First-principles data

compound  symmetry  system  method  remark  formation enthalpy [eV atom⁻¹]
Y<sub>2</sub>AlCo<sub>2</sub>Ir  C2/m, no. 12  -  WC  doubtful: it includes the strain energy of another functional's geometry  -0.5
YHf<sub>4</sub>Ru<sub>5</sub>  P4/mmm, no. 123  -  r2SCAN+SOC  doubtful: it includes the strain energy of another functional's geometry  -0.8
ZrHf<sub>2</sub>S<sub>6</sub>  P-31m, no. 162  -  DFT (r2SCAN)  doubtful: it includes the strain energy of another functional's geometry  -1.8
IrIn<sub>3</sub>  Cmcm, no. 63  -  DFT (r2SCAN)  -  -0.2
Hf<sub>3</sub>Ti<sub>2</sub>S<sub>4</sub>Se<sub>6</sub>  Cm, no. 8  2D form, 1 ML  vdW-DF  doubtful: it includes the strain energy of another functional's geometry  -1.4
In2PbF4  I4/mmm  -  vdW-DF3-opt1  -  -2.1
Co<sub>2</sub>Al  Cmmm, no. 65  -  OFR2  doubtful: it includes the strain energy of another functional's geometry  -0.3
Ag2MoBr6  R-3  -  hybrid DFT (HSE06)  doubtful: it includes the strain energy of another functional's geometry  -0.6
Ga<sub>6</sub>PSb<sub>5</sub>  C2, no. 5  -  hybrid DFT (HSE06)  -  -0.3
Sc<sub>2</sub>As  P4/nmm, no. 129  -  r2SCAN+SOC  doubtful: it includes the strain energy of another functional's geometry  -1.1
CaPtSi  P21/c  -  DFT-PBEsol  -  -1.0
K2Na2PdPtAs4  C2/m  -  vdW-DF2  -  -0.6
Ca<sub>3</sub>Pd<sub>2</sub>Ga<sub>3</sub>Ge  P-62m, no. 189  -  PET-OMAD-S (machine-learned potential)  -  -0.6
Hf3ZrSi8  Cm  -  rSCAN  doubtful: it includes the strain energy of another functional's geometry  -0.6
Sc<sub>4</sub>BiTe<sub>3</sub>  I4/mmm, no. 139  -  DFT (r2SCAN)  -  -1.2
Sc<sub>4</sub>As<sub>3</sub>Te  P6<sub>3</sub>/mmc, no. 194  -  DFT-PBEsol  -  -1.4
AgSbSe  Pnma, no. 62  -  PET-OMAD-S (machine-learned potential)  -  0.0
Nb<sub>3</sub>VS<sub>8</sub>  Imm2, no. 44  -  HSE06+D3(BJ)  doubtful: it includes the strain energy of another functional's geometry  -1.2
Ag<sub>2</sub>CdSiS<sub>3</sub>Te  Cm, no. 8  -  DFT (r2SCAN)  -  -0.5
Ti<sub>3</sub>RuPd<sub>4</sub>  P4/mmm, no. 123  -  DFT-PBEsol  -  -0.6
TaW<sub>4</sub>S<sub>8</sub>Se<sub>2</sub>  Cm, no. 8  2D form, 1 ML  SevenNet-0 (machine-learned potential)  doubtful: it includes the strain energy of another functional's geometry  -0.9
BaMgBi2  P4/nmm  -  DFT-PBEsol  -  -0.7
alpha-Zn<sub>3</sub>V<sub>2</sub>O<sub>8</sub>  -  -  hybrid DFT (HSE06)  doubtful: it includes the strain energy of another functional's geometry  -2.0
HfSnS<sub>4</sub>  P2<sub>1</sub>/m, no. 11  -  rev-vdW-DF2  -  -1.1
La2PTe  R3m  -  PET-OMat-S (machine-learned potential)  -  -1.6
SnPbSeTe  C2, no. 5  -  r2SCAN+rVV10+SOC  -  -0.4
InSbSe  Pm  sheet, 1 layer  r2SCAN+D3(BJ)  -  -0.3
FeCo<sub>2</sub>B  Pna2<sub>1</sub>, no. 33  -  SCAN+rVV10  doubtful: it includes the strain energy of another functional's geometry  -0.2
Ga<sub>3</sub>BP<sub>4</sub>  Pmm2, no. 25  -  AM05  doubtful: it includes the strain energy of another functional's geometry  -0.3
MoNiGe  Pnma, no. 62  -  DFT (r2SCAN)  -  -0.2
LuB2C  Pbam  -  r2SCAN+D4  -  -0.7
Mg<sub>3</sub>RuPd<sub>2</sub>InGe<sub>2</sub>  Amm2, no. 38  -  DFT-PBEsol  -  -0.4